Crystal	Case	Theory	Remark	Result
clean InP(110) slab	Cl atom (in ClH2Si; bonded to Si) of reacted SiH2Cl2 (split into ClH2Si (on P) and Cl (on In)), coverage 0.68 per nm²	r2SCAN on r2SCAN+rVV10 geometries	other products may be lower	initial-state Bader charge of Cl (no core hole) -0.76 e; Bader charge on core-ionised Cl, counting the hole's positive charge -0.03 e; screening electrons gained by the adsorbate with the core hole (Bader count, which overstates charge transfer) 0.33
amorphous As2Se3	one N2 molecule, at one cell's bottleneck, centred 2.2 Å from the nearest atom of the undisturbed glass, closest contact N to As 2.96 Å, at the transition state	r2SCAN+rVV10	a learned potential made the glass; a lower path may be missing	total Bader charge of the molecule -0.11 e; length of the intramolecular bond (r_intra) 1.116 Å; largest shift in position of a host atom 1.17 Å; energy cost of deforming the glass 0.61 eV